First-principles data

Formula & System & Method & Remark & E − E_polar [meV per 4-atom cell] \\
\hline
single layer SnGeS2 of SnS type (upper: Ge and S, lower: Sn and S) & undisplaced configuration, lattice relaxed independently & DFT-LDA & not checked against measurements & 51.78 \\
SnS-type GeSe monolayer & at -1% biaxial strain, in a form that is relaxed from a start with the two planes slid opposite ways, and the metals close together between the chalcogens, on the polar form's lattice & r²SCAN & not checked against measurements; the gap closes away from the polar form, so it's sensitive to the k-mesh & -42.98 \\
2D Si2SSe (SnS prototype), top Si+S, bottom Si+Se & polar displacement along the cell diagonal, own relaxed lattice & r²SCAN & not checked against measurements; the gap closes away from the polar form, so it's sensitive to the k-mesh; the gap closes, so it's sensitive to the k-mesh & 317.73 \\
SnS-type SiS monolayer & off-centring reoriented along the zigzag axis, fixed polar-form cell & r²SCAN & not checked against measurements; the gap closes away from the polar form, so it's sensitive to the k-mesh; the gap closes, so it's sensitive to the k-mesh & 1530.75 \\
single layer of SnS-type SnS & at -4% biaxial strain, in a form that is relaxed from a start with the two planes slid opposite ways, and the metals close together between the chalcogens, on the polar form's lattice & r2SCAN+rVV10 & not checked against measurements & 518.54 \\
1L SiGeSeTe (SnS-type, top Si/Te, bottom Ge/Se) & in a form that is relaxed from a start with the two planes slid opposite ways, and the metals close together between the chalcogens, on the polar form's lattice & DFT-LDA & not checked against measurements; the gap closes, so it's sensitive to the k-mesh & -160.77 \\
1L SnGeSeTe (SnS-type, top Ge/Se, bottom Sn/Te) & undisplaced configuration, lattice relaxed independently & r²SCAN & not checked against measurements; the gap closes away from the polar form, so it's sensitive to the k-mesh & 258.16 \\
1L PbGeSSe (SnS-type, top Ge/Se, bottom Pb/S) & with no polar displacement, on the polar form's lattice & r2SCAN+rVV10 & not checked against measurements & 120.42 \\
1L SnGeSSe (SnS-type, top Ge/Se, bottom Sn/S) & with no polar displacement, on the polar form's lattice & HSE06 on r2SCAN+rVV10 geometries & not checked against measurements & 291.77 \\
an SnS-type monolayer of Si2STe (Si and S above, Si and Te below) & in a form with the polar displacement along the diagonal, on its own relaxed lattice & GGA-PBEsol & not checked against measurements; the gap closes away from the polar form, so it's sensitive to the k-mesh; the gap closes, so it's sensitive to the k-mesh & 40.47 \\
SnS-type GeS monolayer & at +4% strain along the zigzag axis with the other axis held, in a form that is relaxed from a start with the two planes slid opposite ways, and the metals close together between the chalcogens, on the polar form's lattice & DFT-LDA & not checked against measurements; the gap closes, so it's sensitive to the k-mesh & 202.44 \\
an SnS-type monolayer of GeTe & in a form with no polar shift, on the polar form's lattice & r²SCAN & not checked against measurements; the gap closes, so it's sensitive to the k-mesh & 178.79 \\